1. CaMgSb (I4/mmm, #139), (100) surface plane, 8.8 Å thick film: r2SCAN+SOC (remark: doubtful: it includes the strain energy of another functional's geometry) specific surface energy 0.84 J/m2
2. VNi2Ge, (010) film, about 8 Å thick (on the ordered crystal's own axes): hybrid DFT (HSE06) density of electronic states g(E) within roughly 0.2 eV on either side of the Fermi level 0.387 states/eV per atom
3. ZnAlPS, film, in (11-20) orientation,, film thickness ~13 Å, plane indexed on the ordered lattice, As replacing the outermost P atoms: DFT (PBEsol) mean NN distance 2.307 Å, height difference Δz between the highest and lowest atoms 12.29 Å, nearest-neighbor distance between a substituted site and the rest of the film 2.370 Å
4. NiAlP (F-43m, #216): TASK calculated energy gap 0.00 eV
5. Sc4RhPd3 (P4/mmm, #123), In atom occupying a Pd lattice site (In_Pd) (next to 6 Pd and 8 Sc), on 1 of 12 sublattice sites: r2SCAN+rVV10 density of electronic states g(E) within roughly 0.4 eV on either side of the Fermi level 0.623 states/eV per atom
6. PdPt2Al (P4/mmm, #123): DFT (r2SCAN) density of electronic states g(E) within roughly 0.4 eV on either side of the Fermi level 0.662 states/eV per atom, arithmetic mean of the Voigt and Reuss shear moduli 80.97 GPa, VRH Young's modulus 216.9 GPa, mixing energy relative to Pt3Al and Pd3Al in the Pm-3m structure -4.188 meV atom⁻¹, Hill-averaged Poisson ratio 0.340, polycrystalline longitudinal sound velocity 4.742 km s⁻¹
7. Ta8CuN9 (R3m, #160), intermediate pair configuration: r2SCAN+SOC density of electronic states g(E) within roughly 0.4 eV on either side of the Fermi level 0.257 states/eV per atom, E_int of the pair (< 0 for attraction) 0.375 eV
8. orthorhombic BeSiN2 (Pna21), Co substituting for Si, 1 in 8: DFT-LDA (remark: doubtful: it includes the strain energy of another functional's geometry) ΔE_sub 6.33 eV
9. MnFe2Ni3 (C2/m, #12), (110) surface plane, 9.3 Å thick film: DFT (r2SCAN) specific surface energy 2.17 J/m2
10. InGaAsSb (P4mm, #99), (110) surface plane, 10.8 Å thick film: DFT (r2SCAN) calculated energy gap 0.00 eV
11. Ti4SnTe8 (F-43m, #216): SevenNet-l3i5 (machine-learned potential) polycrystalline longitudinal sound velocity 2.471 km s⁻¹, vt (polycrystal) 1.280 km s⁻¹, θD from elastic constants 138.2 K
12. W2Cr4GeSi (P4/mmm, #123): DFT (PBEsol) magnetization M 0.34 μB per atom